Simulation summary

Crystal, Space group, Case, Method, Remark, Result
Fe8Ga2Sn, C2/m, (51-1) surface, DFT-r2SCAN, -, electron work function 4.54 eV
AgPS, Pnma, -, r²SCAN+rVV10, -, bulk modulus K 65 GPa
alpha-quartz BeF2, P3121, temperature: 300, DFT-HSE06, -, BTE-predicted c-direction phonon thermal conductivity κph at 300 K in HSE06 2.46 W/(m K)
magnesium telluride(331), F-43m, -, DFT-r2SCAN, may be polar, surface energy 0.56 J/m²
B4NbTi, Immm, -, "phonons alone in PBEsol, at 300 K", -, 300 K mean free path of conduction electrons 17.9 nm
Hg2BeTe3, Imm2, -, DFT-r2SCAN, -, bulk modulus K 45 GPa
CuGeInSe4, I-4, Cu vacancy, a hydrogen-like model (on r²SCAN's band mass), a hydrogen-like estimate, EA − E_VBM of the defect (HSE06) 0.08 eV; HSE06 depth of the defect's deepest level from the nearer band edge 0.08 eV
RbKSbF5, Cmcm, -, "HSE06, on the structure from HSEsol", -, HSE06 electronic dielectric constant 2.23